Simulation summary

## amorphous GeSe, reaction Ge-Se + H2O → Ge-OH + H-Se of one molecule with one Ge-Se bond, at one 2.47 Å bond picked as typical, with the attacked Ge bonded to 2 Se and 2 Ge, and the leaving Se to 3 Ge at angles of 111° and 116° to the bond, with the molecule beside it, before it reacts
r²SCAN+rVV10 results
remark: a learned potential made the glass
partial charge of the attacked germanium from Bader analysis: 0.56 e
QTAIM charge of the leaving Se atom: -0.64 e
AIM charge on the oxygen atom from the reactant molecule: -1.26 e
Bader effective charge of the H atom that undergoes transfer: 0.59 e